When a Br atom (bonded to Ti; accepting an H bond from O; one of 4 alike) of intact adsorbed TiBr4 on hydroxyl-terminated α-Al2O3(0001) at a bridging OH coverage of 15.3 nm⁻² (at a coverage of 0.73/nm²) is calculated with HSE06 ΔSCF on r2SCAN+rVV10 geometries (remark: its lab check passed, but had no case like this), the BE(Br 3d5/2) relative to E_vac of the surface prior to adsorption (single-line experimental calibration) is 72.37 eV.

When a Br atom (in Br2Si; bonded to Si, and to Ir of the surface) of reacted SiBr4 (split into Br2Si (on Ir) and 2 × Br (on Ir)) on bare (111)-oriented iridium surface (at a coverage of 0.98/nm²) is calculated with PBEsol ΔSCF on r2SCAN+rVV10 geometries (remark: its lab check passed, but had no case like this; other products may be lower), the Br 3d5/2 XPS peak position on a Fermi-referenced binding-energy scale calibrated with one measured line is 69.03 eV.

We ran RPBE ΔSCF on r2SCAN+rVV10 geometries on a Br atom (bonded to H, and to Ru of the surface) of intact adsorbed HBr on clean RuAl(110) surface (at a coverage of 1.00/nm²) (remark: its lab check passed, but had no case like this; at best metastable, as a reacted form is lower) and found that its Br 3d5/2 XPS peak position on a Fermi-referenced binding-energy scale calibrated with one measured line is 70.71 eV.

We ran r2SCAN ΔSCF on r2SCAN+rVV10 geometries on a Br atom (no bond to the surface; accepting 5 H bonds from O) of reacted HBr (split into Br (with no bond to the surface) and H (on O)) on am-HfO2 with a surface OH concentration of 6.7 per nm² (at a coverage of 0.84/nm²) (remark: its lab check passed, but had no case like this; one small patch, and a learned potential made the glass; other products may be lower) and found that its BE(Br 3d5/2) relative to E_vac of the surface prior to adsorption (single-line experimental calibration) is 72.59 eV.

When a Br atom (in Br3Hf; bonded to Hf; accepting an H bond from N; one of 2 alike) of reacted HfBr4 (split into Br3Hf (on N) and Br (on Si)) on NH2/NH-terminated a-Si3N4 (4.3 NH2 nm⁻², 4.3 NH nm⁻²) (at a coverage of 0.86/nm²) is calculated with HSE06 ΔSCF on r2SCAN+rVV10 geometries (remark: its lab check passed, but had no case like this; one small patch, and a learned potential made the glass; the surface is metastable, as it has a lower form; other products may be lower), the BE(Br 3d5/2) relative to E_vac of the surface prior to adsorption (single-line experimental calibration) is 73.37 eV.

We ran RPBE ΔSCF on r2SCAN+rVV10 geometries on a Br atom (bonded to Si of the surface) of reacted SiBr4 (split into Br3Si (on Ni and Si) and Br (on Si)) on bare NiSi(010), in the setting Pnma, whose b is the shortest axis (coverage 0.89 per nm²) (remark: its lab check passed, but had no case like this; the thin slab distorts; the surface is metastable, as it has a lower form; other products may be lower) and found that its Br 3d5/2 XPS peak position on a Fermi-referenced binding-energy scale calibrated with one measured line is 68.86 eV.

When a Br atom (bonded to Ru of the surface) of reacted Br2 (split into 2 × Br (on Ru)) on Ru(0001), with a full layer of H in fcc hollows (coverage 0.99 per nm²) is calculated with RPBE ΔSCF on r2SCAN+rVV10 geometries (remark: other products may be lower), the Br 3d5/2 XPS peak position on a Fermi-referenced binding-energy scale calibrated with one measured line is 67.19 eV.